With ωB97M-V/C-PCM//B3LYP-D4, we obtain for the scission of the Si-N bond of SiF3-NHSiF3 (a Si3N4 model cluster) by HF2⁻ in aqueous solution (3 further explicit waters, etchant at 1 mol/L, associative path) (remark: this method missed its lab check; a structure keeps a stray imaginary mode) a ΔG of adduct intermediate IM4 with respect to the separate reactants at 25 °C of -48.9 kJ/mol.